At the SevenNet-0 (machine-learned potential) level, Ta2NbCo9 (space group P4/mmm) (+0.75% uniaxial strain along [110]) shows a volume of 12.1 Å3/atom. At the PET-OMAD-S (machine-learned potential) level, tetragonal La3Mo2N3O4 (space group I-4m2) shows a volume of 13.5 Å3/atom.